With PBEsol, we obtain for the (102) face of AlSF (P4_2/mmc) a γ_surf of 0.8 J/m2.